First-principles data

LDA run on LaNiBi2 (space group P4/nmm) finished: density of electronic states g(E) within roughly 0.2 eV on either side of the Fermi level = 0.698 states/eV per atom